Simulation summary

1. reaction Ti(CH3)2Cp2* + H* → Ti(CH3)Cp2* + CH4* on Si/Ti-terminated Ti5Si3(0001): harmonic transition-state theory on rev-vdW-DF2 (remark: this method missed its lab check on barriers; the program warned about an electronic state) 200 °C forward rate constant per site at unit coverages, log10(k/s⁻¹) -11.2, 300 °C forward rate constant per site at unit coverages, log10(k/s⁻¹) -6.7, 400 °C forward rate constant per site at unit coverages, log10(k/s⁻¹) -3.6
2. Mg_6 on Si(100)-(2×1) fully terminated by H at one H per dimer atom, lowest form found, unreacted with the surface: r²SCAN+rVV10 (remark: this method missed its lab check; a larger cell may hold a lower, longer shape; rests on an intact structure that is metastable against reacting with the surface) formation energy per metal atom (reference: bulk metal) 1.14 eV, average energy per atom needed to remove all atoms of the cluster from the surface to vacuum as free atoms 0.68 eV